## SiH2CH3 adsorbed on Mo(110)
rev-vdW-DF2 results
shortest interfacial Si–Mo bond, adsorbate Si to surface Mo: 2.54 angstrom
shortest interfacial H–Mo bond, adsorbate H to surface Mo: 1.86 angstrom
internal C-H bond length of the adsorbate: 1.10 angstrom
internal C-Si bond length of the adsorbate: 1.88 angstrom
internal Si-H bond length of the adsorbate: 1.72 angstrom

## cyclo[CH(SiH3)CHCHCHCH](ads) on Mo3Si(110), Si-terminated
rev-vdW-DF2 results
shortest interfacial Si–Mo bond, adsorbate Si to surface Mo: 2.62 angstrom
shortest bond between an Si atom of the adsorbate and an Si atom of the surface: 2.70 angstrom
shortest interfacial H–Mo bond, adsorbate H to surface Mo: 1.79 angstrom
shortest interfacial C–Mo bond, adsorbate C to surface Mo: 2.25 angstrom
shortest interfacial C–Si bond, adsorbate C to surface Si: 2.04 angstrom
maximum Si-H bond length within the adsorbate: 1.74 angstrom

## SiH4 adsorbed on the clean β-Mo2N(001) surface, associative (non-dissociative) adsorption at 0.69 nm⁻²
r2SCAN+rVV10 results
remark: the surface is metastable, as it has a lower form; at best metastable, as a reacted form is lower in r2SCAN+rVV10
closest bonding distance of adsorbate Si to surface Mo: 2.66 angstrom
closest bonding distance of adsorbate H to surface Mo: 1.89 angstrom
closest bonding distance of adsorbate Si to surface N: 1.75 angstrom
largest-magnitude change in Si-H bond length on adsorption (signed): 0.240 angstrom

## SiF2CH3 on Si-terminated Mo5Si3(110)
rev-vdW-DF2 results
shortest interfacial Si–Mo bond, adsorbate Si to surface Mo: 2.51 angstrom
shortest interfacial F–Mo bond, adsorbate F to surface Mo: 2.37 angstrom
internal C-H bond length of the adsorbate: 1.10 angstrom
internal C-Si bond length of the adsorbate: 1.87 angstrom
maximum Si-F bond length within the adsorbate: 1.70 angstrom

## SiBr2Cl* on tetragonal MoSi2(110) (Mo/Si termination)
rev-vdW-DF2 results
shortest interfacial Si–Mo bond, adsorbate Si to surface Mo: 2.48 angstrom
shortest bond between an Si atom of the adsorbate and an Si atom of the surface: 2.76 angstrom
shortest interfacial Br–Mo bond, adsorbate Br to surface Mo: 2.74 angstrom
internal Cl-Si bond length of the adsorbate: 2.08 angstrom
maximum Si-Br bond length within the adsorbate: 2.59 angstrom